According to BEEF-vdW, La3PdSn3Ge2 [P-62m, #189] has a density of states within about 0.2 eV of the Fermi level of 0.579 states/eV per atom.

According to r2SCAN+rVV10, the (100) surface of Ca5Ag [C2/m] (12.1 Å film) (remark: doubtful) has a density of states within about 0.2 eV of the Fermi level of 1.112 states/eV per atom.

At the HSE06 level, the Y2RhSn (010) surface [P21/m, #11] (film thickness 3.9 Å) shows a density of states within about 0.2 eV of the Fermi level of 0.717 states/eV per atom.

According to r2SCAN, the Ta3C2 (11-20) surface [R-3m, #166] (film thickness 6.2 Å) has a density of states within about 0.2 eV of the Fermi level of 0.668 states/eV per atom.

According to HSE06, the Y3Ag2In (110) surface [P4/mmm, #123] (film thickness 10.2 Å) has a density of states within about 0.2 eV of the Fermi level of 0.632 states/eV per atom.

According to vdW-DF-C09, the LaIrAl (10-10) surface [P-62m, #189] (film thickness 18.3 Å) has a density of states within about 0.2 eV of the Fermi level of 0.715 states/eV per atom.

At the r2SCAN level, the CrB-type HfAl (110) surface [Cmcm, #63] (film thickness 6.2 Å) shows a density of states within about 0.2 eV of the Fermi level of 1.060 states/eV per atom.

According to HSE06, the (110) surface of Ti4Rh5Al [P4/mmm] (8.2 Å film) has a density of states within about 0.2 eV of the Fermi level of 0.476 states/eV per atom.

At the PBEsol level, the Pd4AuSn (100) surface [C2/m, #12] (film thickness 16.7 Å) shows a density of states within about 0.2 eV of the Fermi level of 0.484 states/eV per atom.

At the r2SCAN level, the SrNiGe2 (100) surface [Cmmm, #65] (film thickness 4.1 Å) shows a density of states within about 0.2 eV of the Fermi level of 0.539 states/eV per atom.

According to HISS, Rh2CuAl3 [P4/mmm, #123] has a density of states within about 0.2 eV of the Fermi level of 0.169 states/eV per atom.

According to v2-sregTM, CaIr2SiGe [I4mm, #107] has a density of states within about 0.2 eV of the Fermi level of 0.273 states/eV per atom.

At the HSE06 level, the MoPd2Ge3 (010) surface [Pmc21, #26] (film thickness 9.3 Å) shows a density of states within about 0.2 eV of the Fermi level of 0.435 states/eV per atom.

According to r2SCAN+rVV10, Ni3CuAl2 [P4/mmm, #123] has a density of states within about 0.2 eV of the Fermi level of 0.491 states/eV per atom.

According to LDA, the TaPt (110) surface [P4/mmm, #123] (film thickness 13.8 Å) has a density of states within about 0.2 eV of the Fermi level of 0.813 states/eV per atom.

According to optPBE-vdW, the (001) surface of V7W2Mo2 [C2/m] (5.7 Å film) has a density of states within about 0.2 eV of the Fermi level of 1.106 states/eV per atom.

At the LDA level, the HfIrCoAl (110) surface [F-43m, #216] (film thickness 6.5 Å) shows a density of states within about 0.2 eV of the Fermi level of 0.659 states/eV per atom and a largest spin moment on one atom of 0.000 μB.

According to r2SCAN+D3(BJ), a sheet of VSn2Se6 [R-3] (1 layer) (remark: doubtful: the cells may differ in a second way, such as a distortion that only some of them made, so their differences needn't come from the stated change) has a density of states within about 0.2 eV of the Fermi level of 0.337 states/eV per atom.

According to AM05, a (10-10) film of La3Pd6Zn2Al (thickness: approx. 10 Å, indexing: ordered cell, substitution: Y for outermost La) (remark: doubtful: the cells may differ in a second way, such as a distortion that only some of them made, so their differences needn't come from the stated change) has a density of states within about 0.2 eV of the Fermi level of 0.463 states/eV per atom.

According to HSE06, the SrCaAuAl (110) surface [Amm2, #38] (film thickness 6.2 Å) has a density of states within about 0.2 eV of the Fermi level of 0.631 states/eV per atom.

According to HSE06, the Sr2Ag6Sn (11-20) surface [P-3m1, #164] (film thickness 11.9 Å) has a density of states within about 0.2 eV of the Fermi level of 0.315 states/eV per atom.

At the HSE06 level, La2PdZn [P21/m, #11] shows a density of states within about 0.2 eV of the Fermi level of 0.699 states/eV per atom.

According to PBEsol, the TiWN (110) surface [I41md, #109] (film thickness 8.9 Å) has a density of states within about 0.2 eV of the Fermi level of 0.749 states/eV per atom.

According to PBEsol, the (010) surface of Sc2HfPd3Ge3 [Amm2] (17.4 Å film) has a density of states within about 0.2 eV of the Fermi level of 0.606 states/eV per atom.